bixbyite indium sesquioxide [Ia-3, #206], Hf-O pair (Hf_In–O_i), charge 0, spin 1/2, on the In site with 6 O at a mean 2.19 Å, about C1 symmetry, nucleus: In with 6 O at 2.13 to 2.27 Å, 3.11 Å from the atom with the most spin
functional: PBEsol on HSE06 geometries
remark: this charge is never the stable one; the isotropic part lacks core polarization
isotropic part of the ¹¹⁵In hyperfine interaction: -49.3 MHz
¹¹⁵In anisotropic HF coupling A_aniso (A∥ = A_iso + 2A_aniso): -1.10 MHz